DFT results

| crystal | symmetry | system | method | remark | result |
|---|---|---|---|---|---|
| Sc4Co2Au | R-3m | - | PET-OMat-S (machine-learned potential) | without LO-TO splitting | ω_max(Γ) 258 cm^-1 |
| Cs3Bi3S3TeSe2 | Cm | - | DFT (PBEsol) | - | isotropic aggregate VS 1.780 km s⁻¹; elastic-constant Debye temperature TD 185.1 K |
| MoSrO4 | Cmcm | (100) surface, 11.4 Å thick | hybrid DFT (HSE06) | - | theoretical smallest direct gap 5.694 eV |
| IrGe4 | P3_121 | substitutional Ti impurity at the Ir site (TiIr), site fraction 1/6 | hybrid DFT (HSE06) | - | DOS within ~0.4 eV of EF 0.254 states/eV per atom |
| Al6VTa | P4/mmm | substitutional Ge impurity at the Al site (Ge_Al) (next to 8 Al and 4 V), 16.7% Ge substitution | M06-SX | - | DOS within ~0.4 eV of EF 0.241 states/eV per atom |
| Ta2SrNaO6 | Cmmm | neutral vacant Ta site (VTa), relative to the pure elements, supercell of 30 atoms | MACE-MPA-0 (machine-learned potential) | - | defect formation energy 7.4 eV |
| Zr5Sb3S | P6_3/mcm | substitutional Mo impurity at the Sb site (MoSb), site fraction 1/12 | hybrid DFT (HSE06) | - | DOS within ~0.4 eV of EF 0.465 states/eV per atom |
| ordered Mg0.5Zn0.5Ga3 | P4/mmm | - | DFT (r2SCAN) | - | DOS within ~0.4 eV of EF 0.343 states/eV per atom |
| Hf2O | Pnnm | Cl substituting for O, 1 in 8 | DFT (r2SCAN) | - | cell parameter a 5.132 angstrom; lattice constant b 5.780 angstrom; cell parameter along the c axis 3.182 angstrom; mean dopant-site bond length (CN = 6) 2.441 angstrom; ΔV/V (per-atom volumes) 3.257 % |
| Ni2CoFe2Mn | P4mm | (110) surface, 5.2 Å thick | DFT (PBEsol) | - | DOS within ~0.2 eV of EF 1.214 states/eV per atom; largest atomic spin magnetic moment 3.740 μB |
| ordered HfTa1.5Nb1.5C4 | C2/m | substitutional Zr impurity at the Hf site (ZrHf), site fraction 1/4 | r2SCAN+rVV10 | - | DOS within ~0.4 eV of EF 0.302 states/eV per atom |
| TaS2 | P42/mnm | - | DFT (PBEsol) | - | DOS within ~0.4 eV of EF 0.481 states/eV per atom |
| Zn8Ag2Ir | Immm | (001) surface, 17.0 Å thick | hybrid DFT (HSE06) | - | theoretical energy band gap 0.0 eV |
| NdCuSi | P63/mmc | - | DFT (PBEsol) | - | theoretical energy band gap 0.0 eV |
| Co3Mn2Ge | P-3m1 | (10-10) surface, 6.9 Å thick | DFT (PBEsol) | - | magnetic moment 1.5 Bohr magnetons per atom |
| AlAgSr2 | P2_1/m | (010) surface, 11.6 Å thick | HSE12s | - | DOS within ~0.2 eV of EF 0.542 states/eV per atom |
| Al6PAs5 | Cm | (010) surface, 18.0 Å thick | hybrid DFT (HSE06) | - | IP 5.9 eV |
| SnInAu | F-43m | (110) surface, 11.7 Å thick | DFT-LDA | - | WF 4.4 eV |
| ScPd2In7 | I4/mmm | - | SevenNet-0 (machine-learned potential) | without LO-TO splitting | ω_max(Γ) 139 cm^-1 |
| Ru2Si | Pnma | - | HISS | - | DOS within ~0.4 eV of EF 0.446 states/eV per atom |
| ZnCa3Sr | Cm | - | MACE-MPA-0 (machine-learned potential) | - | formation enthalpy -0.1 eV/atom |
| GaB2NAs2 | P3m1 | neutral vacant B site (VB) (next to 1 N), relative to the pure elements, supercell of 54 atoms | r2SCAN+D3(BJ)+SOC | doubtful: it includes the strain energy of another functional's geometry | defect formation energy 2.4 eV |
| Cr2Pt6B | Fm-3m | (111) surface, 4.6 Å film | DFT (r2SCAN) | - | magnetic moment 0.7 Bohr magnetons per atom |
| ordered Cd0.6Hg0.4Se | R3m | (11-20) surface, 8.6 Å thick | hybrid DFT (HSE06) | - | theoretical smallest direct gap 1.743 eV |